Computed values

In2TeMoO8 [Cmmm, no. 65], (010) slab, 10.4 Å film by r2SCAN → electron affinity 5.4 eV
Mg2Pd3Zn [P4/mmm, no. 123] by PET-OMat-S (machine-learned potential) → volume 16 Å³/atom
ScNi3Ga2 [P63/mmc], (10-10) surface, 10.5 Å film by SCAN+rVV10 (remark: doubtful: it includes the strain energy of another functional's geometry) → surface energy 2.3 J/m2
cesium hexafluoroplatinate(IV) [P-3m1, no. 164], (10-10) slab, 10.7 Å film by TASK → ionization potential 5.5 eV
Hf3Ta2NbC6 [P-3m1, no. 164], Ti incorporated on the Hf sublattice (site 2 of 2), 1 in 9 by HSE06 → density of states within about 0.4 eV of the Fermi level 0.228 states/eV per atom
Ag9Cu [P4/mmm], (110) surface, 8.1 Å film by MS0 → work function 4.2 eV
Ti5Mn4Co [P4/mmm, no. 123], (110) slab, 8.3 Å film by BLYP (remark: doubtful) → work function 3.5 eV
AuSnInSe3 [Cmcm], (010) surface, 13.9 Å film by HSE06 → ionization potential 5.3 eV
2H-niobium disulphide, Y incorporated on the Nb sublattice, 1 in 8 by rVV10 → density of states within about 0.4 eV of the Fermi level 0.626 states/eV per atom
CoTeI, neutral Te-on-I antisite in a sheet, 36-atom cell, from the pure elements by WC (remark: doubtful: it includes the strain energy of another functional's geometry) → formation energy 1.2 eV
Mg2Si2P3As [C2, no. 5], Bi incorporated on the As sublattice, 1 in 8 by HSE06 → computed widest gap near the Fermi level 1.770 eV, computed gap between filled and empty levels 1.770 eV
MgSnSi2O6, 2D slab by LDA (remark: doubtful) → ionization potential 5.0 eV
Co4ZnGa3 [P4/mmm, no. 123], (110) slab, 6.0 Å film by HISS (remark: doubtful: it includes the strain energy of another functional's geometry) → surface energy -0.2 J/m2
MgSc2N [P6_3/mmc, no. 194], (11-20) slab, 4.8 Å film by HSE06 → density of states within about 0.2 eV of the Fermi level 0.727 states/eV per atom
Sn4GeSe5 [I4, no. 79], (100) slab, 13.9 Å film by LDA → ionization potential 4.5 eV
HgGaSbTe [R3m, no. 160] by PBEsol → shear modulus (Hill average) 20.94 GPa, Young's modulus (Hill average) 54.52 GPa, elastic constant C11 73.82 GPa, elastic constant C12 29.53 GPa, elastic constant C13 29.09 GPa, elastic constant C33 91.59 GPa